[r²SCAN+SOC + Boltzmann transport with a constant mean free path] A15 OsMo3 in Pm-3n, r2SCAN-optimized geometry (remark: the same calculation in r2SCAN missed its lab check; the mean Hall coefficient's sign depends on the scattering that is assumed): single-band carrier concentration at 295 K from the absolute value of the mean R_H = 33.3 ×10²² cm⁻³, μ_H/λ at 295 K (mean free path λ in nm) = 0.203 cm²/Vs
[r²SCAN + T-matrix and Boltzmann transport] zincblende BAs, Ru_B, charge state +1, free-carrier scattering neglected, defect concentration 1 × 10²⁰ cm⁻³ (remark: this method missed its lab check on dopants that give free carriers): mean phonon-defect scattering rate τ⁻¹ at 1.5 THz from the force-constant perturbation V_K alone = 0.13 ns⁻¹, mean phonon-defect scattering rate τ⁻¹ at 2 THz from the force-constant perturbation V_K alone = 0.44 ns⁻¹, mean phonon-defect scattering rate τ⁻¹ at 3 THz from the force-constant perturbation V_K alone = 3.4 ns⁻¹, mean phonon-defect scattering rate τ⁻¹ at 4 THz from the force-constant perturbation V_K alone = 86 ns⁻¹, mean phonon-defect scattering rate τ⁻¹ at 6 THz from the force-constant perturbation V_K alone = 55 ns⁻¹, mean phonon-defect scattering rate τ⁻¹ at 8 THz from the force-constant perturbation V_K alone = 26 ns⁻¹
[transition-state theory on rev-vdW-DF2//r²SCAN+rVV10] bare TiN(100), reaction MoO2Cl2 → MoO2Cl* + Cl* at a full inhibitor layer of bis(dimethylamino)dimethylsilane (bound by SiMe2(NMe2)2 → SiC4H12N* + C2H6N*; 1.1 per nm²), 1.78 nm² cell, gas at 10 Pa (remark: not checked against measurements; from a constrained structure, not a true saddle; the product can fall back, so it assumes a further step that takes 1 s; with estimated vibrations): base-10 logarithm of the per-site net rate in s⁻¹ at 250 °C, assuming no competing reactions = 0.2, base-10 logarithm of the per-site net rate in s⁻¹ at 400 °C, assuming no competing reactions = 0.4, base-10 logarithm of the per-site net rate in s⁻¹ at 550 °C, assuming no competing reactions = 0.5
[RPBE//rev-vdW-DF2] scission of a ring bond in cyclo[CCHCH(O)CHCHCH]*, yielding CHCCHCHCHCHO*, on Ru(0001): energy barrier for the surface reaction from the adsorbed initial state = 0.84 eV
[ωB97M-V/SMD//B3LYP-D4 with no outer waters] water-solvated [Ca(C6H4O2)(H2O)6] complex, capped octahedral, singlet, ligand bound by 1 phenolic O; ligand, in any protonation state: catecholate: Wiberg bond order from Ca to the ligand's phenolic O = 0.07, lowest Ca–OH2 Wiberg bond index = 0.04, largest Ca–water Wiberg bond order = 0.06
[PBE0-D3(BJ)/SMD//B3LYP-D4] aqueous cleavage of the Si-Si bond of SiH2(OH)-SiH2BH3⁻ (a cluster model of boron-doped silicon) by OH⁻, 3 extra explicit H2O, [etchant] = 1 M, associative pathway (remark: this method missed its lab check; continuum solvation is poor at so high a charge; B3LYP-D4 and ωB97M-V disagree, so the saddle may be misplaced): maximum Gibbs energy rise from the reactants or any minimum to a later transition state at 25 °C = 94.5 kJ/mol, base-10 logarithm of the per-bond Eyring rate in s⁻¹ at 25 °C and an etchant concentration of 1 mol L⁻¹ = -3.8
[PBE0-D3(BJ)//ωB97X-D3(BJ)] the gas-phase dissociation MoCp2Br → MoCp2 + Br (remark: not checked against measurements): BDE at 0 K = 2.94 eV
[ωB97M-V/SMD//B3LYP-D4 with no outer waters] [GeF4(OH)2]²⁻ + HF ⇌ [GeF5(OH)]²⁻ + H2O in water (remark: not checked against measurements, and ωB97M-V/SMD's mean absolute error on binding constants is 8.1 log units): log K value for the reaction at 25 °C = 9.4, standard Gibbs free energy of reaction at 25 °C = -53.8 kJ/mol